Computed values

LiCo$_{2}$P$_{3}$O$_{10}$ in P2$_{1}$/m by r2SCAN+U → modulus of elasticity in shear 54.4 GPa, elastic modulus (E) 141 GPa, Poisson's ratio 0.29, volumetric mass density 3.61 g/cm^3, bulk modulus −V(∂P/∂V) 112 GPa, universal anisotropy index (5G_V/G$_{R}$ + K$_{V}$/K$_{R}$ − 6) 0.66
MgRh2CuB in P4/mmm by r²SCAN → average partial charge on magnesium by Bader partitioning 1.61 e, average partial charge on rhodium by Bader partitioning -0.74 e, average partial charge on copper by Bader partitioning 0.00 e, average partial charge on boron by Bader partitioning -0.13 e
La$_{4}$Au$_{2}$N in Cmce by r²SCAN → plasma frequency ω$_{p}$ 2.46 eV, RMS Fermi velocity 3.11 ×10⁵ m/s, bulk resistivity × electron mean free path 27.5 ×10⁻¹⁶ Ω m², lowest plasma frequency ω$_{p}$ 1.29 eV, maximum Drude plasma frequency 3.10 eV, figure of merit ρλ along the optimal transport axis 17.8 ×10⁻¹⁶ Ω m²
Mg6Pd10Ag in P-31m by r²SCAN → worst-axis resistivity scaling figure of merit ρ$_{0}$ × λ 19.6 ×10⁻¹⁶ Ω m²
SrCu$_{2}$F$_{8}$ in C2/m by r2SCAN+rVV10 → magnitude of the Cu quadrupole coupling constant 141 MHz, highest NQR transition frequency for Cu 70.7 MHz
PbS in P2$_{1}$/m by r2SCAN+rVV10 → 44 component of the elastic stiffness tensor in Voigt notation 19.5 GPa, 55 component of the elastic stiffness tensor in Voigt notation 4.4 GPa, 66 component of the elastic stiffness tensor in Voigt notation 4.5 GPa, 15 component of the elastic stiffness tensor in Voigt notation -2.1 GPa, 25 component of the elastic stiffness tensor in Voigt notation 0.6 GPa, 35 component of the elastic stiffness tensor in Voigt notation 4.9 GPa
Yb$_{5}$CuSn$_{3}$ in P6$_{3}$/mcm by r²SCAN → volume 26.7 Å³ per atom
CsLuCr2O8 in P-3m1 by r²SCAN → Cs-site V$_{zz}$ -3.07 ×10²¹ V/m², asymmetry parameter of the electric field gradient at Cs 0.00, magnitude of the Cs quadrupole coupling constant 0.255 MHz, highest NQR transition frequency for Cs 0.055 MHz, Lu-site V$_{zz}$ -6.50 ×10²¹ V/m², asymmetry parameter of the electric field gradient at Lu 0.00